DFT results

In on C's site in 3C-SiC in F-43m (charge +1, 2 unpaired electrons, no free-carrier scattering, 1e20 defects/cm³) was studied in PBEsol (partly with r2SCAN force constants) + T-matrix and Boltzmann transport (remark: the same calculation in r2SCAN missed its lab check on dopants that give free carriers; the defect's scattering is probably a little low; leaves out scattering by the defect's spin or reorientation; may not be converged in the phonon mesh; rough, as its electronic state depends on the k-points), where its relative lowering of the 300 K lattice thermal conductivity equals 73 % and its increase in thermal resistivity at 300 K equals 5.6 m K/kW.
Within r2SCAN + T-matrix and Boltzmann transport, vanadium substituting for Al in α-aluminium oxide (charge state +2, free-carrier scattering neglected, defect concentration 1 × 10²⁰ cm⁻³, directionally averaged) (remark: this method missed its lab check on dopants that give free carriers; the defect's scattering is probably a little low) is found to have a relative lowering of the 300 K lattice thermal conductivity of 18 % and an increase in thermal resistivity at 300 K of 5.6 m K/kW.
Fe in an interstitial position in magnesia (charge state +3, 5 unpaired electrons, free-carrier scattering neglected, defect concentration 1 × 10²⁰ cm⁻³) was studied in PBEsol (partly with r2SCAN force constants) + T-matrix and Boltzmann transport (remark: the same calculation in r2SCAN missed its lab check on dopants that give free carriers; the defect's scattering is probably a little low; leaves out scattering by the defect's spin or reorientation), where its relative lowering of the 300 K lattice thermal conductivity equals 46 % and its increase in thermal resistivity at 300 K equals 16 m K/kW.
Within r2SCAN + T-matrix and Boltzmann transport, Se on O's site in β-Ga2O3 in C2/m (threefold (two octahedral Ga neighbors) O site, charge +2, Se relaxed off the site, no free-carrier scattering, 1e20 defects/cm³, averaged over directions) (remark: this method missed its lab check on dopants that give free carriers; the defect's scattering is probably a little low; probably a little high, from the phonon mesh) is found to have a relative lowering of the 300 K lattice thermal conductivity of 29 % and an increase in thermal resistivity at 300 K of 22 m K/kW.
Within r2SCAN + T-matrix and Boltzmann transport, Zn in an interstitial position in aluminum antimonide (electrically neutral, 1x10^20 defects/cc) (remark: this method missed its lab check) is found to have a relative lowering of the 300 K lattice thermal conductivity of 59 % and an increase in thermal resistivity at 300 K of 23 m K/kW.
Within PBEsol (partly with r2SCAN force constants) + T-matrix and Boltzmann transport, Zn in an interstitial position in B3 aluminium phosphide (+2 charge state, 1 × 10²⁰ defects per cm³, excluding phonon scattering by free carriers) (remark: the same calculation in r2SCAN missed its lab check on dopants that give free carriers; the defect's scattering is probably a little low) is found to have a relative lowering of the 300 K lattice thermal conductivity of 54 % and an increase in thermal resistivity at 300 K of 14 m K/kW.